Simulation summary

Si₆GeSn₅ (space group P3m1)
functional: PET-MAD-S 1.6 (machine-learned potential)
isotropic shear modulus μ (Hill approximation): 32.96 GPa
Young's modulus E in the Hill approximation: 83.73 GPa
stiffness matrix element C11: 107.8 GPa
stiffness matrix element C12: 42.64 GPa
stiffness matrix element C13: 28.77 GPa
stiffness matrix element C33: 131.2 GPa